Mo substituting for Si at the coincidence interface of tetragonal MoSi2(110) with bcc Ta(110), one antisite per 1.06 nm² of interface, 3:7 surface-cell match, rotation angle 24.7°, Ta under 1.4% and -3.1% in-plane strain | PBEsol (remark: the same calculation in r2SCAN missed its lab check; an idealized interface, with no sites tried inside the Ta; the conductor would break within itself first) | negative of the Rice–Wang embrittling potency for an antisite atom on the MoSi$_2$ fracture surface -0.83 eV
surface dissociation step TiF$_3$* + * → TiF$_2$* + F* on N/Ti-terminated TiN(100) | harmonic transition-state theory on RPBE//rev-vdW-DF2 | 200 °C forward rate constant, log10(k/s⁻¹) -2.5 | 300 °C forward rate constant, log10(k/s⁻¹) 0.1 | 400 °C forward rate constant, log10(k/s⁻¹) 2.0 | log10 of the backward rate constant in site⁻¹ s⁻¹ at 300 °C and unit coverages 4.1